Simulation summary

Crystal & Symmetry & System & Functional & Remark & Electron affinity [eV] & experiment \\
\hline
ordered BeTe$_{0.5}$Se$_{0.5}$(100) slab & #115 & terminated by BeSe over BeTe, from the bulk band edges & HSE06 hybrid DFT & - & 3.09 & - \\
CsBrF$_{6}$ (cesium hexafluorobromate(V)) & #148 & (14-50) slab, terminated by 2 F (out of CsBrF$_{6}$) over CsBrF$_{4}$ (out of CsBrF$_{6}$) and CsBrF$_{6}$, from the bulk band edges & HSE06 hybrid DFT & - & 3.66 & - \\
SiO$_{2}$ (silicon(IV) oxide) & #72 & (010) slab, terminated by O over Si, from the bulk band edges & HSE06 hybrid DFT & - & 2.74 & SiO2 (amorphous): electron affinity 0.9 eV (298 K) \\
AsIn$_{3}$Te$_{4}$Zn(2-10) slab & #1 & terminated by ZnIn$_{3}$AsTe$_{3}$ over Te, from the bulk band edges & HSE06 hybrid DFT & - & 4.12 & - \\
Ba3Lu4O9 & R32 & (01-12) surface, ending in BaO over O, from the bulk band edges & r2SCAN meta-GGA & - & 0.39 & - \\
NaNdS$_{2}$(10-14) slab & #166 & terminated by NaNdS$_{2}$ over NaNdS$_{2}$, from the bulk band edges & HSE06 hybrid DFT & 4f levels left out & 2.65 & - \\
2H-silver gallate(10-10) slab & - & terminated by AgO$_{2}$ over 2 Ga, from the bulk band edges & HSE06 hybrid DFT & - & 4.38 & - \\
LiZn(SO$_{4}$)F (lithium zinc fluorosulphate) & #62 & (101) slab, terminated by O (out of SOF) over 2 O, ZnO, S$_{2}$O (out of S$_{2}$O$_{2}$) and ZnO, from the bulk band edges & r2SCAN meta-GGA & - & 3.49 & - \\
CaCl2·6H2O & P321 & (10-10) surface, ending in H over ClH2, from the bulk band edges & r2SCAN+rVV10 & - & 1.60 & - \\
C$_{6}$H$_{12}$N$_{2}$NiO$_{6}$(100) slab & #4 & terminated by H (out of CH$_{2}$) over half a plane of H, OH (out of COH), C (out of COH), half a plane of H, CH (out of CH$_{2}$), C, H and N, from the bulk band edges & r2SCAN+U+rVV10 & - & 2.45 & - \\
TlLuSe2 & R-3m & (10-14) surface, ending in Se over TlLu, from the bulk band edges & r2SCAN+rVV10 & - & 2.96 & - \\
BaBi2Se4 & Cmcm & (001) surface, ending in BaSe over Se, from the bulk band edges & r2SCAN+rVV10 & - & 3.80 & - \\
Sr2ZrTiO6 & I4/m & (001) surface, ending in ZrTiO4 over Sr2O2, from the bulk band edges & HSE06 hybrid DFT & - & 2.38 & - \\
InSiSe3 & P-31m & (10-12) surface, ending in Se over Se, InSi, Se and Se, from the bulk band edges & r2SCAN+rVV10 & - & 4.80 & - \\
alpha-hydrogen iodate(101) slab & - & terminated by O over O, from the bulk band edges & r2SCAN+rVV10 & - & 3.99 & - \\
Ca2MgO3 & P-3m1 & (10-12) surface, ending in Ca2MgO3 over Ca2MgO3, from the bulk band edges & HSE06 hybrid DFT & - & -0.59 & - \\